Calculations on BaCaMg4P4 (#10) with PBEsol yield a calculated smallest direct gap of 1.188 eV.
With LDA (VWN), we obtain for C2HfTa (#123) a density of states within about 0.2 eV of the Fermi level of 0.278 states/eV per atom and a mean Fermi velocity of 7.775 10⁵ m/s.
Calculations on a sheet of NbMoSe2Te2 (+3% biaxial strain in its plane) with PBE yield a density of states within about 0.2 eV of the Fermi level of 0.585 states/eV per atom, an energy relative to the unstrained cell of 17.50 meV/atom and a mean in-plane stress, positive in tension of 2.273 N/m.
With PBEsol, we obtain for Cu2O4Zn (#141) a volume of 10.9 Å³ per atom.
Calculations on AsGa3N2PSb (#8) with PBE yield a mean distance from the Sb site to its 2 nearest neighbours of 2.221 Å.
Calculations on an atomically thin sheet of Ga2SeTe with PBEsol (remark: doubtful) yield an ionization potential of 5.24 eV.
Calculations on Pb3Pd8Si (#187) with PBEsol yield a volume of 16.8 Å³ per atom.
Calculations on Si4TiW (#38) (uniaxially strained by -1.2% along [001]) with r2SCAN yield a volume of 13.9 Å³ per atom.